Calculated properties

r2SCAN meta-GGA gives In2O3 (Ia-3) with S on 1.04% of the O sites (4.8×10²⁰ cm⁻³) (periodic array of neutral dopants, at the undoped r2SCAN lattice, site symmetry 1) (remark: not checked against measurements) an average S nearest-neighbor distance of 2.428 Å, a minimum nearest-neighbour distance of S of 2.353 Å, a length of the longest bond between sulfur and its nearest neighbours of 2.492 Å, an off-site displacement of the sulfur atom of 0.23 Å and an average distance from the original host atom to its nearest neighbors before substitution of 2.188 Å.